Computed values

We ran r²SCAN on Y2RuNiZn (Imm2) (+2% biaxial strain in the (001) plane) and found that its volume per atom is 19.5 Å³ per atom.

We ran PET-MAD-S 1.6 (machine-learned potential) on MgRh6Si4 (P-6m2) (remark: without LO-TO splitting) and found that its highest Γ-point phonon frequency is 424 cm^-1.